Computed values

Crystal & Space group & System & Functional & Lattice constant a [angstrom] & Unit-cell edge length c [angstrom] & ⟨d$_{NN}$⟩ (dopant site, 4-fold coordination) [angstrom] & per-atom volume change ΔV/V$_0$ [%] \\
\hline
Cd$_2$S$_3$Zn & P6$_3$mc, no. 186 & Hg dopant on a Zn site ($\mathrm{Hg_{Zn}}$), substitution level 1/6 & r2SCAN & 4.055 & 20.04 & 2.599 & 1.519 \\